ordered Mg₁.₅Cd₀.₅SnSe₃ (P4mm)
functional: vdW-DF2
remark: doubtful: it includes the strain energy of another functional's geometry
formation energy: -0.64 eV per atom

Cs₅AgAs₂ (R-3m)
functional: PET-OMat-S+D3(BJ) (machine-learned potential)
lowest optical phonon at the zone centre (negative if imaginary): 30.59 cm⁻¹

Nb3Au (Pm-3n), -1.2% biaxial strain in the (001) plane
functional: r2SCAN
density: 11.32 g/cm³
mean distance to the nearest neighbour: 2.657 Å
shortest distance from Au to its first shell of neighbours: 2.884 Å
longest distance from Au to its first shell of neighbours: 2.923 Å
strain normal to the (001) plane: 0.819 %

BaMn2Ge2 (I4/mmm), -2% biaxial strain in the (001) plane
functional: PBEsol
theoretical band gap: 0.00 eV

CdZnSiO₄ (P2/m)
functional: LDA
theoretical band gap: 1.44 eV

Cs₃OsS₄ (I4/mmm)
functional: r2SCAN
net magnetic moment: 0.13 μB per atom

Ta3V2Mo4 (P-3m1)
functional: MACE-MPA-0 (machine-learned potential)
remark: without LO-TO splitting
highest zone-center phonon frequency: 226 cm⁻¹

ordered ZnS₀.₂₅Te₀.₇₅ (P3m1)
functional: vdW-DF-cx
mean electron effective mass: 0.14 electron masses

LuTi₃N₄ (P6₃/mmc)
functional: PBEsol+DMFT
largest lasting moment of a d shell in the paramagnet: 0.101 μB
largest instantaneous moment of a d shell: 1.418 μB
mass enhancement of the quasiparticles: 1.144

Co₂Cu₅Ni₅ (C2/m), +0.75% biaxial strain in the (001) plane
functional: HSE06
theoretical band gap: 0.00 eV

YNi2B2C (I4/mmm), +1.5% shear strain between [001] and [100]
functional: LDA
density of states within about 0.2 eV of the Fermi level: 0.455 states/eV per atom
energy relative to the unstrained cell: 0.486 meV/atom
shear stress: 1.007 GPa

Ge6Si5C3 (Cm), at 2 GPa
functional: r2SCAN
density of states within about 0.4 eV of the Fermi level: 0.053 states/eV per atom

Ge2SeTe (Pmn21)
functional: GLLB-SC
mean electron effective mass: 0.32 electron masses

Pt₁₂AlSi₃ (P4/mmm)
functional: mBEEF
density of states within about 0.4 eV of the Fermi level: 0.360 states/eV per atom

GeSi₁₃ (Cm), -0.8% uniaxial strain along [010]
functional: r2SCAN
hole mass (harmonic mean over directions): 0.219 m_e
energy relative to the unstrained cell: 0.718 meV/atom
uniaxial stress, positive in tension: -1.412 GPa

Pb₃CdSe₄ (P4/mmm), -2% biaxial strain in the (100) plane
functional: r2SCAN
volume: 27.4 Å³ per atom

Mn₃STe₂ (Imm2)
functional: PBEsol
remark: not the ground state
density of states within about 0.2 eV of the Fermi level: 0.647 states/eV per atom
spin polarisation near the Fermi level: -43.62 %
largest spin moment on one atom: 4.231 μB

MoVS₃Se (Pm)
functional: HSE06
remark: doubtful: it includes the strain energy of another functional's geometry
formation energy: -0.76 eV per atom

MgLi₂TiS₄ (I-42m)
functional: MACE-MPA-0 (machine-learned potential)
volume: 21.9 Å³ per atom

Ba₂PbAsBi (Cmc2₁)
functional: r2SCAN
formation energy: -0.95 eV per atom

AuCuO₂ (R-3m)
functional: RPA@r2SCAN
remark: doubtful: it includes the strain energy of another functional's geometry
formation energy: 0.05 eV per atom

PbGeP₂ (I-42d), on the lattice of CdGeP2
functional: r2SCAN-L
density of states within about 0.2 eV of the Fermi level: 0.240 states/eV per atom

TaAg₂Cu (P4/mmm)
functional: mBEEF
density of states within about 0.2 eV of the Fermi level: 0.531 states/eV per atom
mean Fermi velocity: 5.548 10⁵ m/s

SnAu (Pm-3m)
functional: HSE12
theoretical band gap: 0.00 eV
experiment: SnAu (B8_1, P63/mmc): band gap 0 eV (a metal, no gap)